DFT results

compound; space group; system; theory; remark; result
Ag1 Nb3 O8; Cm; substitutional phosphorus on the oxygen site (P_O) (site 7 of 8), 1 in every 24 substituted; HSE06; -; "theoretical gap between filled and empty levels 1.158 eV; net spin moment of the cell 1 μB; largest spin moment on one atom 0.263 μB"
Cd3 Mg1 S2 Se2; R3m; substitutional bismuth on the magnesium site (Bi_Mg), 1 in every 4 substituted; DD-r2SCANH; -; "theoretical gap between filled and empty levels 1.088 eV; net spin moment of the cell 1 μB; largest spin moment on one atom 0.332 μB"
La2 Ni1 Y1; Pnma; neutral interstitial lanthanum (La_i), 32 atoms per supercell; HSE06; -; theoretical gap between filled and empty levels 0.000 eV
Cd3 Hg1 Mg2 Te6; P3m1; neutral magnesium-site vacancy (V_Mg) (site 2 of 2), 36 atoms per supercell; r2SCAN; -; theoretical gap between filled and empty levels 0.000 eV
hexagonal La2O3; P-3m1; Si substituting for O (6-fold site), 1 in 18; DD-RSH-CAM; doubtful: the k-mesh, or the interpolation on it, may be too coarse; theoretical gap between filled and empty levels 1.221 eV
Hf1 Pt2 Se8 Sn1; P2/m; -; rVV10; -; theoretical gap between filled and empty levels 0.000 eV
Ca1 Ga4 O7; C2/c; substitutional rhodium on the gallium site (Rh_Ga) (site 2 of 2), 1 in every 8 substituted; HSE06; -; theoretical gap between filled and empty levels 2.463 eV
LiScPb2O6; R3; -; PBE0; -; theoretical gap between filled and empty levels 3.064 eV
Ge13 Sn1; Cm; neutral germanium-site vacancy (V_Ge) (site 8 of 13), 42 atoms per supercell; GFN1-xTB (tight binding); -; theoretical gap between filled and empty levels 0.000 eV
As2 Ga4 N1 Sb1; I-4; substitutional tellurium on the antimony site (Te_Sb), 1 in every 4 substituted; r2SCAN; -; theoretical gap between filled and empty levels 0.000 eV
Al1 Ga3 In3 Sb7; Cm; -; LDA; -; theoretical gap between filled and empty levels 0.000 eV
Mo1 S5 Te3 W3; P3m1; -; HISS; -; theoretical gap between filled and empty levels 0.042 eV
B20 RuGe; P213; Be substituting for Ru, 12.5% Be; r2SCAN+rVV10; -; theoretical gap between filled and empty levels 0.000 eV
Ba3 Cl2 O5 Tm2; I4/mmm; substitutional bromine on the chlorine site (Br_Cl), 1 in every 4 substituted; HSE06; -; "theoretical gap between filled and empty levels 5.033 eV; net spin moment of the cell 8 μB; largest spin moment on one atom 1.963 μB"
Ga5 In2 Sb7; R3m; neutral antimony-site vacancy (V_Sb) (site 1 of 7), 42 atoms per supercell; LDA; -; theoretical gap between filled and empty levels 0.000 eV
La3 O3 Sb1; C2/m; substitutional germanium on the antimony site (Ge_Sb), Ge doping level: 16.7%; HSE06; -; theoretical gap between filled and empty levels 0.000 eV
As1 Ga2 In1 Sb2; Pm; -; r2SCAN; -; theoretical gap between filled and empty levels 0.000 eV
Hg4 S2 Se1 Te1; I-42m; substitutional iodine on the tellurium site (I_Te), 1 in every 4 substituted; HSE06; -; theoretical gap between filled and empty levels 0.000 eV
Al3 Ga1 In4 Sb8; R3m; neutral antimony-site vacancy (V_Sb) (next to 1 Ga and 3 In), 32 atoms per supercell; vdW-DF-cx; -; theoretical gap between filled and empty levels 0.000 eV
Hf3PtS4Se4; Cm; neutral Se vacancy (site 3 of 4), 24-atom cell; LDA; -; theoretical gap between filled and empty levels 0.040 eV
CrVO4-type PVO4; Cmcm; neutral V vacancy, 36-atom cell; HSE06; not the ground state; "theoretical gap between filled and empty levels 2.092 eV; net spin moment of the cell 7 μB; largest spin moment on one atom 1.653 μB"
Ge1 Pd1 S1; Pca2_1; neutral sulfur-site vacancy (V_S), 24 atoms per supercell; PBEsol; -; theoretical gap between filled and empty levels 0.000 eV
Al3PAsSb; P1; neutral P vacancy (site 1 of 2), 48-atom cell; LDA; -; theoretical gap between filled and empty levels 0.000 eV
cesium calcium iodide; Cmcm; substitutional selenium on the iodine site (Se_I) (5-fold site), 1 in every 18 substituted; DD-RSH-CAM; -; "theoretical gap between filled and empty levels 3.332 eV; net spin moment of the cell 1 μB; largest spin moment on one atom 0.546 μB"